DFT results

Calculations on the reaction BN(C(CH3)(NCH3))(CH3)* → Me-amd* + B* on Co(0001) (Me-amd: N,N'-dimethylacetamidinate) with rev-vdW-DF2 yield a B-N distance in the transition state (breaking bond) of 2.41 Å, a magnitude of the transition state's imaginary frequency (rigid slab) of 112 cm-1, a net Bader charge on the adsorbate in the transition state of -0.42 e and a zero-point correction to the forward barrier of -0.05 eV.